Simulation summary

compound, space group, system, method, remark, result
Hf(MeCp)2Me(OMe) adsorbed on α-cristobalite SiO2(101) with 2.4 OSiMe3 and 2.4 OH per nm², -, "coverage 0.61 per nm², intact", r²SCAN+rVV10, one of several forms of this termination, shortest non-bonded adsorbate Hf to surface H distance 3.16 angstrom; largest change in d(Hf–C) from the free to the adsorbed molecule -0.044 angstrom; largest change in C-C bond length on adsorption 0.013 angstrom
"ZrO2:(Ca,Ta) in the polar Pca2₁ phase, on 3.12% and 6.25% of cation sites respectively", -, "stress-free, one quasi-random Zr29Ta2CaO64 cell, uniform polarization reversal with oxygen crossing the cation planes, through Pbcm", r²SCAN+rVV10, -, average relative displacement of anions and cations on polarization reversal 0.695 angstrom; effective charge per anion over the polarisation reversal path -2.02 e
the gas-phase dissociative ionization e⁻ + TaCl5(thf) → TaCl5 + THF⁺ + 2 e⁻, -, thf: tetrahydrofuran, PBE0-D3(BJ)//ωB97X-D3(BJ), not checked against measurements, 0 K thermochemical threshold energy 10.11 eV
amorphous InGaZnO4 with a low mass density of 5.53 g cm⁻³, -, "Zn atom (neighbours O at 1.88, 1.91 and 2.00 Å; nearest metal Zn at 3.10 Å; 2.26 Å from the defect) at an O vacancy (charge +2; the missing O was bonded to 1 Ga and 2 Zn; nearest metals Zn at 2.3 Å, Ga at 2.3 Å, Ga at 3.0 Å, Zn at 3.2 Å and Ga at 3.8 Å)", HSE06 on r²SCAN geometries, such values missed their lab check; a learned potential made the glass; includes a lasting rearrangement of the glass, ⁶⁷Zn NMR quadrupolar coupling parameter C_Q 45.4 MHz; quadrupolar asymmetry 0.85
gas-phase dissociative electron attachment e⁻ + BCl(OtBu) → B(OtBu) + Cl⁻, -, -, B2GP-PLYP-D3(BJ)//ωB97X-D3(BJ), not checked against measurements, 0 K thermochemical threshold energy -0.38 eV
aqueous cleavage of the Si-O bond of Si(OSi(OH)3)F2-OSi(OH)3 (a cluster model of SiO2) by HF, -, "3 further explicit waters, etchant at 1 mol/L, associative path", ωB97M-V/SMD//B3LYP-D4, "this method missed its lab check; in ωB97M-V/SMD it lies below a neighboring minimum, so is no barrier from that side", Gibbs energy ΔG of transition state 2 (transfer of hydrogen) relative to the infinitely separated reactants at 25 °C 22.9 kJ mol⁻¹
rhodium cluster (n = 5) on a bare monoclinic-phase HfO2(-111) substrate, -, unreacted with the surface, r²SCAN+rVV10, this method missed its lab check, energy of the heaped or upright form less the flat-lying form -1.12 eV
elemental magnesium (Mg), I4/mmm, -, r²SCAN with spin–orbit coupling, not checked against measurements; the lattice has imaginary phonons at 295 K in one or more functionals, Fermi surface area (both spin channels included) 37.3 Å⁻²; average carrier speed at the Fermi level 13.0 ×10⁵ m/s; DOS at EF 0.425 states/(eV atom)
yttrium (Y), P63/mmc, "embedded four-layer slab with cubic stacking on (0001), both faces together", DFT-r2SCAN, rough, expansion normal to the fault plane 0.24 angstrom
interstitial O in a non-crystalline In-Ga-Zn mixed oxide (In:Ga:Zn = 3:1:1 by moles of metal), -, "at a site where it rests at charge 0 as a peroxide ion, with O bonded to In at 2.19 Å, In at 2.24 Å, and O bonded to Zn at 2.05 Å, In at 2.21 Å, In at 2.22 Å, Fermi level at the conduction band minimum, against ½O2", HISS, "a learned potential made the glass; not checked against measurements, and a related check on crystals missed; a single hole may be bound too weakly; one site in one model", charged-state formation energy (q = -1) 0.15 eV
In11Ni6La5, Cmmm, "r2SCAN structure, axes c < a < b", DFT-PBEsol, -, Sharvin conductance per unit area through the (001) plane 0.273 ×10¹⁵ S/m²; Sharvin conductance per unit area through the (100) plane 0.130 ×10¹⁵ S/m²; Sharvin conductance per unit area through the (010) plane 0.134 ×10¹⁵ S/m²; Sharvin conductance per unit area through the (110) plane 0.134 ×10¹⁵ S/m²; Sharvin conductance per unit area through the (101) plane 0.267 ×10¹⁵ S/m²; Sharvin conductance per unit area through the (011) plane 0.268 ×10¹⁵ S/m²
decomposition of surface-bound RuO4 to surface-bound RuO3 and oxygen adatom on Ru(10-15), -, -, RPBE//rev-vdW-DF2, it probably has a faster way to split, "ETS − EIS, with the adsorbed reactant as initial state 0.09 eV; Ea,app (from the gas-phase reactant) -4.57 eV"
amorphous In-Ga-Zn oxide (In:Ga:Zn = 1:1:2), -, "O atom (bonded to 1 In and 3 Zn at 1.94 to 2.22 Å), defect-free, quenched sample 2", r²SCAN with semicore states, such values missed their lab check; a learned potential made the glass, ¹⁷O NMR quadrupolar coupling parameter C_Q 2.16 MHz
SiO2 film on the Si(001) substrate in model 3, -, Si atom (bonded to 2 O at 1.65 Å and 2 Si at 2.31 to 2.37 Å; 0.6 Å into the amorphous SiO2 from the interface) in a stack, PBEsol ΔSCF on HSE06 geometries, atoms' shifts narrowly missed their lab check; one small model of the interface; the frozen core made Si's shifts 12% too large in test molecules; includes this model's interface dipole, "silicon 2p binding energy minus its average over the interior of the Si layer 1.64 eV; Si 2p XPS shift (initial-state part, referenced to the average peak position inside the Si) 0.88 eV; final-state (relaxation) component of the Si 2p chemical shift referenced to the mean peak position inside the silicon 0.76 eV"
BaTiO3 crystallized in a perovskite lattice, -, "(001) film at -1% biaxial strain, space group P4mm, pseudocubic axes a ≤ b, single domain at 0 K and fixed strain", DFT (LDA), "the same calculation in r2SCAN+rVV10 missed its lab check; functionals give different space groups; the cell is polar, so this may be a frozen ferroelectric's response", "relative permittivity normal to the film between −1 and +1 MV/cm 35.2; out-of-plane induced polarization at 1 MV/cm (stiffer sense) 2.81 μC cm⁻²; ESD (1 MV/cm, field normal to film, stiffer sense) 1.37 J/cm³"
amorphous In-Ga-Zn oxide (In:Ga:Zn = 4:2:3), -, "Zn atom (bonded to 4 O; 3.89 Å from the defect) at interstitial H (charge -1; as H on metal; nearest metals In at 1.8 Å, In at 2.0 Å, Ga at 2.8 Å, Zn at 3.3 Å and Zn at 3.4 Å)", DFT-r2SCAN, such values missed their lab check; a learned potential made the glass; usually not the lowest form at this charge; includes a lasting rearrangement of the glass, ⁶⁷Zn NMR quadrupolar coupling parameter C_Q -25.4 MHz; quadrupolar asymmetry 0.69